Simulation summary

Y2HfSiO7 in Cm / PBEsol / average nearest-neighbor distance at the 4-coordinate Si site 1.666 angstrom
monoclinic ordered Si0.25Ge0.75 in Cm / PBEsol / average nearest-neighbor distance at the 4-coordinate Si site 2.398 angstrom